| Compound | Symmetry | System | Functional | Remark | Result |
|---|---|---|---|---|---|
| O-vacancy complex with 2 N in place of 2 neighboring O, near the interface between amorphous Al$_{2}$O$_{3}$ and the amorphous In$_{3}$GaZn$_{2}$O$_{8}$ beneath it | - | within non-crystalline In$_{3}$GaZn$_{2}$O$_{8}$, 0.4 Å from interface no. 1 | r2SCAN | one site in one model; a metastable level in HSE06; the glass itself may hold the carrier; involves a charge at which two N have bonded as N2 or its anion; includes a wider rearrangement of the stack; an unsure charge correction; the same calculation in HSE06 missed its lab check | (+5/+4) charge transition level above the VBM of amorphous In$_{3}$GaZn$_{2}$O$_{8}$ 0.99 eV |
| wurtzite AlN | P63mc | Ti on Al's site next to Zr on Al's site, charge 0, spin 1, about Cs symmetry, nucleus: Ti with 4 N at 1.99 to 2.10 Å, part of the defect and with the most spin | HSE06 | transition-metal guests' couplings missed their lab check; the ground state is unsure; much of the isotropic part may be the PAW potential's error; the orbital term is left out, and may be large | smallest-magnitude principal value of the ⁴⁷Ti hyperfine tensor 8.56 MHz; ⁴⁷Ti hyperfine matrix eigenvalue with the second-largest absolute value 20.9 MHz; principal titanium-47 hyperfine parameter of greatest magnitude 21.7 MHz; core-polarization (CP) term of the ⁴⁷Ti contact hyperfine interaction 29.6 MHz |
| amorphous InGaO_x (In/Ga = 1/5) | - | O atom (bonded to 1 In and 2 Ga; 3.51 Å from the defect) at interstitial H (charge -1; as a hydroxyl; nearest metals Ga at 2.2 Å, Ga at 2.4 Å, In at 2.7 Å, In at 3.0 Å and Ga at 3.2 Å) | LAK on r2SCAN geometries | such values missed their lab check; a learned potential made the glass; metals trap two of the electrons, and in HSE06 such forms are almost never as stable as charge +1; includes a lasting rearrangement of the glass | NQCC C_Q for ¹⁷O 3.19 MHz |
| β-ZrF$_{4}$($\bar{1}$11) surface | - | ligand transfer F* + Ga(NMe2)3 → NMe2* + GaF(NMe2)2, which hands NMe2 to a top Zr atom (originally bonded to 6 F), surface unit cell of 1.80 nm² | rev-vdW-DF2//r2SCAN+rVV10 | not checked against measurements | ΔE of the deepest bound state found vs. the separated reactants -1.62 eV; ΔE from the most strongly bound state found to the isolated products 1.72 eV |
| otherwise clean GaP(110) surface | - | reaction AsH3(g) + Cl* → AsH2* + HCl(g) (exchange with a surface group; the molecule's H atom bonds to the surface group's Cl atom, and the rest of the molecule stays on the surface) at a surface Ga atom, an adjacent phosphorus terminated by hydrogen, lateral cell area 1.25 nm² | HSE06-D3(BJ)//r2SCAN+rVV10 | not checked against measurements | reactant adsorption energy (negative if bound) -1.16 eV; overall reaction energy ΔE (isolated reactants → isolated products) 0.72 eV; reaction energy ΔE from non-interacting reactants to adsorbed products, desorption not included 0.23 eV; E$_{des}$ of the gas-phase product 0.49 eV |
| gaseous BMe2(NC4H8) | - | name: dimethyl(pyrrolidino)borane | ωB97M-V//ωB97X-D3(BJ) | - | vertical ionization energy 8.65 eV |
| amorphous GaZnO_x (Ga/Zn = 5/1) | - | Zn atom (neighbours O at 1.89, 1.95, 2.03 and 2.08 Å; nearest metal Ga at 2.99 Å; 3.84 Å from the defect) at interstitial H (charge +1; as a hydroxyl; nearest metals Ga at 2.3 Å, Zn at 2.3 Å, Ga at 2.7 Å, Ga at 3.0 Å and Ga at 3.6 Å) | r2SCAN ΔSCF | not checked against measurements; a learned potential made the glass; without the cell's charged background, about 0.2 eV higher per unit of positive charge | Zn 2p chemical shift in binding energy, referenced to the average of all Zn sites in the defect-free film -0.05 eV |
| baddeleyite (ZrO$_{2}$) | - | complex of C at the O position and Sc at the Zr position, charge +1, spin 1, on the O site with 3 Zr at a mean 2.09 Å, about C1 symmetry, nucleus: O with 1 Sc at 2.19 Å and 3 Zr at 2.19 to 2.24 Å, 2.68 Å from the atom with the most spin | HSE06 | - | atomic p spin population ρ$_{p}$ (PAW sphere) 0.024 electrons |
| uncoated MgO(100) substrate | - | ordered monolayer of the phosphonic acid C12H27O3P (R-PO(OH)2 → RPO3H* + H*, R = dodecyl, H* on a surface anion), coverage 4.55 molecules nm⁻², 2 per surface cell | rev-vdW-DF2 | protons moved, so the layer isn't quite the equation's product; the molecules pull a cation off the surface, and may etch it | total number of gauche linkages in the tails 0 per cell; mean number of adsorbate–substrate bonds 3.5 per molecule; average O–Mg bond length (molecule–surface) 2.10 Å |
| amorphous GaZnO_x (Ga/Zn = 1/1) | - | O atom (bonded to 1 Ga and 3 Zn; 3.94 Å from the defect) at interstitial H (charge -1; as a hydroxyl; nearest metals Ga at 2.4 Å, Zn at 2.5 Å, Zn at 2.5 Å, Ga at 2.8 Å and Ga at 3.0 Å) | r2SCAN | such values missed their lab check; a learned potential made the glass; metals trap two of the electrons | NQCC C_Q for ¹⁷O -1.71 MHz; quadrupole asymmetry parameter η 0.26 |
| homogeneous gas reaction in which GaF$_{3}$ and SiCl$_{4}$ swap ligands to yield GaClF$_{2}$ and SiCl$_{3}$F | - | - | PW6B95-D3(BJ)//ωB97X-D3(BJ) | not checked against measurements | molar reaction enthalpy Δ$_{r}$H at T = 298 K -85.7 kJ mol⁻¹ |
| TiN | Fm-3m | ordered alloy with P on 1 of 8 N sites, neutral Ti8N7P cell of symmetry Fm-3m, in tension along [100], other stresses relaxed | RPBE | - | true stress at 1% tensile strain 4.13 GPa; true stress at 2.5% tensile strain 9.50 GPa; true stress at 5% tensile strain 16.5 GPa; true stress at 7.5% tensile strain 21.4 GPa; true stress at 10% tensile strain 24.4 GPa; true stress at 12.5% tensile strain 25.3 GPa |